First-principles data

HfMo2N3 (P6322), neutral Mo vacancy (site 2 of 2), 36-atom cell, from the pure elements by r2SCAN+D3(BJ) → ΔEf 0.63 eV
trigonal Ca2Cu4SiGe (P-3m1, trigonal), palladium replacing copper (next to 3 Cu and 3 Si), on 1 of 16 sublattice sites by MACE-MPA-0 (machine-learned potential) → substitution energy -0.91 eV
ScGa2Al3N6 (P3m1), P substituting for N (site 4 of 6), 1 in 18 by B3LYP → calculated max. energy gap near EF 3.897 eV, calculated energy gap between occupied and unoccupied states 3.897 eV
monoclinic Ag2SiTe3 (Cc, monoclinic), (010) slab, 19.9 Å thick film by HISS+SOC → CBM depth below vacuum 4.37 eV